DFT results

With r2SCAN+rVV10, we obtain for the reaction Al-O + H2 → Al-H + H-O of one molecule with one Al-O bond in HfAl<sub>2</sub>O<sub>5</sub> (amorphous) (at a representative 1.79 Å Al–O bond, with the attacked Al coordinated by 4 O, and the leaving O by 1 Al and 2 Hf at 120° and 128° to that bond) (remark: a learned potential made the glass; the attacked bond doesn't fully break) a theoretical transition-state band gap at Γ of 4.08 eV and a theoretical cell bandgap at the Γ point after the reaction of 4.16 eV.
Calculations on the reaction Sn-O + HBr → Sn-Br + H-O of one molecule with one Sn-O bond in SnO<sub>2</sub> (amorphous) (for one representative 2.06 Å Sn–O bond, attacked Sn coordinated by 5 O, leaving O by 3 Sn, at 119° and 131° to the breaking bond) with PBE0-D3(BJ) on r2SCAN+rVV10 geometries (remark: a learned potential made the glass) yield a theoretical E<sub>g</sub> (Γ point, unreacted cell without the molecule) of 3.02 eV.
Calculations on the reaction Hf-O + HCl → Hf-Cl + H-O of one molecule with one Hf-O bond in amorphous Hf2Si2O5N2 (at one 2.22 Å bond picked as typical, with the attacked Hf bonded to 4 O and 2 N, and the leaving O to 1 Si and 2 Hf at angles of 93° and 135° to the bond) with PBE0-D3(BJ) on r2SCAN+rVV10 geometries (remark: a learned potential made the glass) yield a theoretical E<sub>g</sub> (Γ point, unreacted cell without the molecule) of 4.96 eV.
Calculations on the reaction Si-O + H2S → Si-SH + H-O of one molecule with one Si-O bond in La<sub>2</sub>Si<sub>2</sub>O<sub>7</sub> (amorphous) (at one 1.65 Å bond between the attacked Si (bonded to 4 O) and the leaving O (bonded to 1 Si and 2 La, at 96° and 108° to the bond), selected for its low transition state) with PBE0-D3(BJ) on r2SCAN+rVV10 geometries (remark: a learned potential made the glass) yield a theoretical E<sub>g</sub> (Γ point, unreacted cell without the molecule) of 6.96 eV.
Calculations on the reaction Si-O + CH3OH → Si-OCH3 + H-O of one molecule with one Si-O bond in SiCO glass without hydrogen (carbon content 9 at.%, represented by Si<sub>42</sub>C<sub>10</sub>O<sub>64</sub>) (representative scissile bond of 1.67 Å, attacked Si center bearing 3 O and 1 C, departing O 2-fold coordinated by Si with a bond angle of 131°) with PBE0-D3(BJ) on r2SCAN+rVV10 geometries (remark: the glass is a bond-switching model) yield a theoretical E<sub>g</sub> (Γ point, unreacted cell without the molecule) of 6.71 eV, a theoretical reactant-state energy gap of the cell at the Gamma point (molecule alongside) of 6.71 eV, a theoretical transition-state band gap at Γ of 6.73 eV and a theoretical cell bandgap at the Γ point after the reaction of 6.62 eV.
With PBE0-D3(BJ) on r2SCAN+rVV10 geometries, we obtain for the reaction Sr-O + NH3 → Sr-NH2 + H-O of one molecule with one Sr-O bond in SrTiO<sub>3</sub> (amorphous) (site: one bond selected for low TS energy, length: 2.41 Å, attacked Sr neighbours: 7 O, leaving O neighbours: 2 Ti + 1 Sr, angles to the bond at O: 106°, 159°) (remark: a learned potential made the glass) a theoretical E<sub>g</sub> (Γ point, unreacted cell without the molecule) of 5.65 eV and a theoretical reactant-state energy gap of the cell at the Gamma point (molecule alongside) of 5.52 eV.
With PBE0-D3(BJ) on r2SCAN+rVV10 geometries, we obtain for the reaction Si-O + NH3 → Si-NH2 + H-O of one molecule with one Si-O bond in CaMgSi<sub>2</sub>O<sub>6</sub> (amorphous) (at one 1.6 Å bond picked as typical, with the attacked Si bonded to 4 O, and the leaving O to 1 Si, 1 Mg and 1 Ca at angles of 118° and 144° to the bond) (remark: a learned potential made the glass; leaves out any barrier to the bond's final parting) a theoretical transition-state band gap at Γ of 5.75 eV.
Calculations on the reaction As-As + HF → As-F + H-As of one molecule with one As-As bond in As<sub>2</sub>Se<sub>3</sub> (amorphous) (one bond chosen as typical (2.46 Å), attacked As coordinated by 2 Se and 1 As, leaving As by 2 Se and 1 As, angles to the bond 88°, 105°) with PBE0-D3(BJ) on r2SCAN+rVV10 geometries (remark: a learned potential made the glass) yield a theoretical E<sub>g</sub> (Γ point, unreacted cell without the molecule) of 2.53 eV, a theoretical reactant-state energy gap of the cell at the Gamma point (molecule alongside) of 2.52 eV and a theoretical cell bandgap at the Γ point after the reaction of 2.46 eV.
Calculations on the reaction Na-O + HF → Na-F + H-O of one molecule with one Na-O bond in Na<sub>2</sub>Si<sub>2</sub>O<sub>5</sub> (amorphous) (one site picked for a low TS, d(Na–O) = 2.55 Å, CN(attacked Na) = 5 O, CN(leaving O) = 1 Si + 3 Na, angles to the bond at O = 84°, 89°, 161°) with r2SCAN+rVV10 (remark: a learned potential made the glass; the molecule falls apart with no barrier; the attacked bond doesn't fully break) yield a theoretical cell bandgap at the Γ point after the reaction of 4.20 eV.
With PBE0-D3(BJ) on r2SCAN+rVV10 geometries, we obtain for the reaction C=C + HBr → C(Br)-CH of one molecule with one C=C bond in hydrogenated a-C containing 36 atom % H (C<sub>96</sub>H<sub>54</sub> supercell) (at one 1.34 Å bond picked as typical, with the attacked C bonded to 1 H and 2 C, and the double bond's other C to 3 C at angles of 113° and 127° to the bond) (remark: the glass is a bond-switching model; the highest of 2 saddles) a theoretical transition-state band gap at Γ of 2.66 eV.
Calculations on the reaction Se-Se + HCl → Se-Cl + H-Se of one molecule with one Se-Se bond in amorphous GeSe2 (at one 2.34 Å bond picked for a low transition state and for a low product, with the attacked Se bonded to 1 Se and 1 Ge, and the leaving Se to 1 Se and 1 Ge at an angle of 101° to the bond) with PBE0-D3(BJ) on r2SCAN+rVV10 geometries (remark: a learned potential made the glass; the attacked bond doesn't fully break) yield a theoretical cell bandgap at the Γ point after the reaction of 2.58 eV.
Calculations on the reaction B-N + HBr → B-Br + H-N of one molecule with one B-N bond in sp²-bonded a-BN (single reaction site picked for a low TS: breaking bond 1.45 Å, first shell of attacked B 3 N, first shell of leaving N 3 B, angles to the bond at leaving atom 112° and 115°) with PBE0-D3(BJ) on r2SCAN+rVV10 geometries (remark: the glass is a bond-switching model; the molecule splits at another bond first; the attacked bond doesn't fully break) yield a theoretical cell bandgap at the Γ point after the reaction of 4.02 eV.
With PBE0-D3(BJ) on r2SCAN+rVV10 geometries, we obtain for the reaction Ga-O + HCl → Ga-Cl + H-O of one molecule with one Ga-O bond in Ga<sub>2</sub>O<sub>3</sub> (amorphous) (single 2.03 Å bond chosen for low E<sub>TS</sub>, 5 O around the attacked Ga and 4 Ga around the leaving O, whose other bonds make 92°, 94° and 138° with this one) (remark: a learned potential made the glass) a theoretical E<sub>g</sub> (Γ point, unreacted cell without the molecule) of 4.58 eV.
Calculations on the reaction Ge-Se + NH3 → Ge-NH2 + H-Se of one molecule with one Ge-Se bond in GeSe (amorphous) (for cleavage of one representative 2.4 Å bond between the attacked Ge, bound to 2 Se and 2 Ge, and the leaving Se, bridging 2 Ge at 96°) with PBE0-D3(BJ) on r2SCAN+rVV10 geometries (remark: a learned potential made the glass; the highest of 2 saddles; the attacked bond doesn't fully break) yield a theoretical transition-state band gap at Γ of 2.02 eV.
Calculations on the reaction Si-O + HCl → Si-Cl + H-O of one molecule with one Si-O bond in low-density amorphous form of SiO<sub>2</sub> (site selected for a low-lying product state, Si–O distance 1.64 Å, first shell of 4 O for the attacked Si and 2 Si for the leaving O, Si–O–Si = 134°) with PBE0-D3(BJ) on r2SCAN+rVV10 geometries (remark: the glass is a bond-switching model) yield a theoretical E<sub>g</sub> (Γ point, unreacted cell without the molecule) of 8.32 eV, a theoretical reactant-state energy gap of the cell at the Gamma point (molecule alongside) of 7.80 eV, a theoretical transition-state band gap at Γ of 7.15 eV and a theoretical cell bandgap at the Γ point after the reaction of 7.98 eV.
With PBE0-D3(BJ) on r2SCAN+rVV10 geometries, we obtain for the reaction Si-O + HCl → Si-Cl + H-O of one molecule with one Si-O bond in boron-doped amorphous silica (4 B per 15 Si, Si<sub>30</sub>B<sub>8</sub>O<sub>72</sub> supercell) (one bond chosen as representative, 1.61 Å long, coordination 4 O at the attacked Si and 2 Si at the leaving O, angle at that O 144°) (remark: the glass is a bond-switching model) a theoretical E<sub>g</sub> (Γ point, unreacted cell without the molecule) of 8.28 eV, a theoretical reactant-state energy gap of the cell at the Gamma point (molecule alongside) of 8.14 eV, a theoretical transition-state band gap at Γ of 7.19 eV and a theoretical cell bandgap at the Γ point after the reaction of 7.93 eV.
With PBE0-D3(BJ) on r2SCAN+rVV10 geometries, we obtain for the reaction Ti-O + CH3OH → Ti-OCH3 + H-O of one molecule with one Ti-O bond in TiO<sub>2</sub> (amorphous) (for one representative 1.95 Å Ti–O bond, attacked Ti coordinated by 6 O, leaving O by 3 Ti, at 107° and 135° to the breaking bond) (remark: a learned potential made the glass; the attacked bond doesn't fully break; a higher saddle may lie on the way) a theoretical transition-state band gap at Γ of 4.82 eV.
With PBE0-D3(BJ) on r2SCAN+rVV10 geometries, we obtain for the reaction Si-O + CH3OH → Si-OCH3 + H-O of one molecule with one Si-O bond in amorphous SiO<sub>2</sub> with one OH group per six Si atoms (Si<sub>36</sub>O<sub>75</sub>H<sub>6</sub> model) (one bond chosen as representative, 1.64 Å long, coordination 4 O at the attacked Si and 2 Si at the leaving O, angle at that O 132°) (remark: the glass is a bond-switching model) a theoretical E<sub>g</sub> (Γ point, unreacted cell without the molecule) of 8.26 eV, a theoretical reactant-state energy gap of the cell at the Gamma point (molecule alongside) of 6.71 eV and a theoretical cell bandgap at the Γ point after the reaction of 7.38 eV.
With PBE0-D3(BJ) on r2SCAN+rVV10 geometries, we obtain for the reaction In-O + HBr → In-Br + H-O of one molecule with one In-O bond in InGaZnO<sub>4</sub> (amorphous) (one typical site: 2.19 Å bond, attacked In with 6 O neighbors, leaving O with 4 In neighbors, angles to the bond 108°, 112° and 139°) (remark: a learned potential made the glass; the molecule falls apart with no barrier; the attacked bond doesn't fully break) a theoretical cell bandgap at the Γ point after the reaction of 2.82 eV.
Calculations on the reaction Si-Si + HCl → Si-Cl + H-Si of one molecule with one Si-Si bond in amorphous hydrogenated silicon-rich nitride (SiN:H) with 13 atomic percent hydrogen (simulation cell Si<sub>52</sub>N<sub>56</sub>H<sub>16</sub>) (reacting bond 2.43 Å long, chosen for a low transition-state energy, attacked atom Si bonded to 3 N and 1 Si, leaving atom Si bonded to 1 H, 2 N and 1 Si, angles 106°, 110° and 117° to the bond) with PBE0-D3(BJ) on r2SCAN+rVV10 geometries (remark: the glass is a bond-switching model; the highest of 2 saddles; the attacked bond doesn't fully break; a higher saddle may lie on the way) yield a theoretical transition-state band gap at Γ of 3.62 eV.
With PBE0-D3(BJ) on r2SCAN+rVV10 geometries, we obtain for the reaction Si-O + HBr → Si-Br + H-O of one molecule with one Si-O bond in HfSiO<sub>4</sub> (amorphous) (one representative 1.63 Å Si–O bond in a 137° Si–O–Hf linkage, with 4 O ligands on the attacked Si and 1 Si and 1 Hf on the leaving O) (remark: a learned potential made the glass; the molecule splits at another bond first) a theoretical cell bandgap at the Γ point after the reaction of 6.88 eV.
Calculations on the reaction Si-O + H2O → Si-OH + H-O of one molecule with one Si-O bond in amorphous TiSi2O6 (at one 1.66 Å bond picked for a low transition state, with the attacked Si bonded to 4 O, and the leaving O to 1 Si and 1 Ti at an angle of 142° to the bond) with PBE0-D3(BJ) on r2SCAN+rVV10 geometries (remark: a learned potential made the glass) yield a theoretical E<sub>g</sub> (Γ point, unreacted cell without the molecule) of 5.79 eV, a theoretical reactant-state energy gap of the cell at the Gamma point (molecule alongside) of 5.77 eV, a theoretical transition-state band gap at Γ of 5.63 eV and a theoretical cell bandgap at the Γ point after the reaction of 5.84 eV.
Calculations on the reaction Si-Si + HCl → Si-Cl + H-Si of one molecule with one Si-Si bond in a-Si:H with C_H = 10 at.% (simulation cell: H<sub>12</sub>Si<sub>108</sub>) (at one 2.43 Å bond picked for a low product, with the attacked Si bonded to 4 Si, and the leaving Si to 4 Si at angles of 62°, 91° and 119° to the bond) with PBE0-D3(BJ) on r2SCAN+rVV10 geometries (remark: a learned potential made the glass; the molecule falls apart with no barrier) yield a theoretical cell bandgap at the Γ point after the reaction of 2.24 eV.
Calculations on the reaction La-O + CH3OH → La-OCH3 + H-O of one molecule with one La-O bond in amorphous LaAlO3 (at one 2.33 Å bond picked as typical, with the attacked La bonded to 7 O, and the leaving O to 1 Al and 2 La at angles of 98° and 131° to the bond) with PBE0-D3(BJ) on r2SCAN+rVV10 geometries (remark: a learned potential made the glass; the attacked bond doesn't fully break; a higher saddle may lie on the way) yield a theoretical transition-state band gap at Γ of 5.91 eV.